First-principles data

* amorphous InGaZnO₄ with a low mass density of 5.24 g cm⁻³, Zn atom (neighbours O at 1.97, 2.02, 2.04 and 2.09 Å; H at 1.74 Å; nearest metal In at 2.99 Å; 1.74 Å from the defect) at interstitial H (charge 0; as H on metal; nearest metals Zn at 1.7 Å, Zn at 2.3 Å, Zn at 2.9 Å, Ga at 3.1 Å and In at 3.4 Å): r²SCAN (remark: a learned potential made the glass; the isotropic part lacks core polarization; this form is never the stable one in HSE06) A_iso(⁶⁷Zn) -4.3 MHz, ⁶⁷Zn HFC tensor principal value of least magnitude -9.1 MHz, ⁶⁷Zn hyperfine coupling Ayy (intermediate-magnitude principal value) 17.0 MHz, ⁶⁷Zn hyperfine coupling Azz (largest-magnitude principal value) -20.8 MHz